SevenNet-0 (machine-learned potential) predicts that Fe₉Co₂Pd intermetallic (P4/mmm) has a shear modulus (Hill average) of 34.45 GPa, a Young's modulus (Hill average) of 98.63 GPa, an elastic constant C11 of 321.3 GPa, an elastic constant C12 of 157.8 GPa, an elastic constant C13 of 238.2 GPa and an elastic constant C33 of 254.5 GPa.

MACE-MPA-0+D3(BJ) (machine-learned potential) predicts that ordered InTe₀.₂₅Se₀.₂₅S₀.₅ (P1) has a shear modulus (Hill average) of 14.39 GPa, a Young's modulus (Hill average) of 36.38 GPa, a highest zone-centre vibration of the computed cell of 279.9 cm⁻¹, an energy relative to the Cm order with 50% unlike pairs of 3.659 meV/atom and a Poisson's ratio (Hill average) of 0.264.

PET-OMat-S (machine-learned potential) gives Mn₃Co₄Pd intermetallic (P4̄m2) a shear modulus (Hill average) of 78.75 GPa, a Young's modulus (Hill average) of 201.2 GPa, an elastic constant C11 of 204.7 GPa, an elastic constant C12 of 131.0 GPa, an elastic constant C13 of 108.7 GPa and an elastic constant C33 of 251.0 GPa.

SevenNet-0 (machine-learned potential) gives PtLi₅ intermetallic (C2/m) a shear modulus (Hill average) of 8.96 GPa, a Young's modulus (Hill average) of 24.04 GPa, a Poisson's ratio (Hill average) of 0.342, a longitudinal speed of sound in a polycrystal of 3.124 km/s, a transverse speed of sound in a polycrystal of 1.531 km/s and an elastic Debye temperature of 200.5 K.